r2SCAN+rVV10 gives MoRh2 (Cmcm, orthorhombic) an electronic density of states near the Fermi level (within about 0.2 eV) of 0.691 states/eV per atom.